Simulation summary

When ScTaO4 (scandium tantalate) [Cmc2_1, No. 36] is calculated with r²SCAN, the E_form is -3.34 eV/atom.
When ZrTiVO [Immm, No. 71] is calculated with GGA-PBEsol, the E_form is -1.32 eV/atom.
When BaLaAl2O6 [Fm-3m, No. 225] is calculated with GGA-PBEsol, the E_form is -2.98 eV/atom.
We ran r²SCAN on Sb3Al2N5 [I-4m2] (remark: doubtful: two programs disagree under PBEsol) and found that its E_form is -0.12 eV/atom.
We ran revTPSS on Ta2SiC [P63/mmc] and found that its E_form is -0.64 eV/atom.
When LaGaTe2 [Pmc2_1, No. 26] is calculated with HSE, the E_form is -1.29 eV/atom.
We ran PET-OMat-S (machine-learned potential) on In2BNAs2 [Cm] and found that its E_form is -0.02 eV/atom.
We ran HSE on NbRuN2 [Pmc2_1, No. 26] (remark: doubtful: it includes the strain energy of another functional's geometry) and found that its E_form is -0.35 eV/atom.
We ran vdW-DF on NbMoAgAl5 [Pmm2, No. 25] (remark: doubtful: it includes the strain energy of another functional's geometry) and found that its E_form is -0.23 eV/atom.
We ran GGA-PBEsol on W3GeSi2 [P4/mmm, No. 123] and found that its E_form is 0.14 eV/atom.
When Rb2CdI3Cl [Immm] is calculated with DFT-LDA, the E_form is -1.60 eV/atom.
We ran r2SCAN+rVV10 on MoAu6Al [P4/mmm, No. 123] (remark: not the ground state) and found that its E_form is 0.12 eV/atom.
When In3Al2As2Sb3 [R3m] is calculated with GGA-PBEsol, the E_form is -0.12 eV/atom.
We ran DFT-LDA on Zr4PdAg [Cmmm, No. 65] and found that its E_form is -0.32 eV/atom.
We ran SOGGA on V5Pb [Cmmm, No. 65] and found that its E_form is 0.14 eV/atom.
When YVCu2Te4 [P2/m, No. 10] is calculated with r²SCAN, the E_form is -0.67 eV/atom.
We ran GGA-PBEsol on Al3BP3As [Pmm2, No. 25] and found that its E_form is -0.31 eV/atom.
When TiZr2Al [I4/mmm, No. 139] is calculated with rev-vdW-DF2, the E_form is -0.25 eV/atom.
We ran PET-MAD-S 1.6 (machine-learned potential) on Be2Cd3SSe4 [Imm2, No. 44] and found that its E_form is -0.81 eV/atom.
We ran HSE on BaAuIn2Ge [I4mm] and found that its E_form is -0.55 eV/atom.
We ran r²SCAN on YAsTe [P4/nmm] and found that its E_form is -1.33 eV/atom.
We ran HSE on RbCaSbI6 [P312, No. 149] and found that its E_form is -1.22 eV/atom.
We ran optB86b-vdW on YScNb2O8 [P2, No. 3] and found that its E_form is -3.27 eV/atom.
We ran r²SCAN on Pd4CuAuSn4 [C2/m] and found that its E_form is -0.35 eV/atom.